DFT results

Q: What does HISS give for H-decorated O vacancy near the interface of amorphous SiO2 on amorphous InGaZnO4 (interface model 2) (depth in a-InGaZnO4 = 1.2 Å, relative to interface 1) (remark: one site in one model; shallow levels aren't counted; the passivant doesn't stay bonded at the defect; the defect moves or rebonds away from this site; its depth differs with its charge)?
A: The most stable charge state over the full E_F range of the a-InGaZnO4 bandgap is 3 e.